Calculated properties

Crystal  Space group  Theory  Remark  Energy of the lowest-lying plasmon mode for the most conducting or the mean polarization [eV]
Lu2B  P-3m1  r2SCAN, for the best-conducting or the mean polarisation  above a zero of ε1 at 2.45 eV that is too damped to count  15.81
Ba4PdHg3  Im-3m  r2SCAN+rVV10, for the best-conducting or the mean polarisation  -  3.94
Y3TcRu2  P-3m1  r2SCAN, for the best-conducting or the mean polarisation  -  11.62
LiMgAgIn  F-43m  r2SCAN, for the best-conducting or the mean polarisation  -  1.72
CaMg3CdB  P-3m1  r2SCAN, for the best-conducting or the mean polarisation  -  11.94
SrRh2P2  I4/mmm  r2SCAN, for the best-conducting or the mean polarisation  above a zero of ε1 at 1.57 eV that is too damped to count  17.28
MgAl6Si4  R-3c  r2SCAN, for the best-conducting or the mean polarisation  -  16.13
LiIrO3  R3c  r2SCAN, for the best-conducting or the mean polarisation  -  1.99